Crystal, Space group, Functional, Elastic Debye temperature [K]
orthorhombic GaIn4P4As, "Imm2, #44", PET-OMat-S (machine-learned potential), 294.6
monoclinic Bi2In4Ca, "C2/m, #12", r2SCAN, 137.5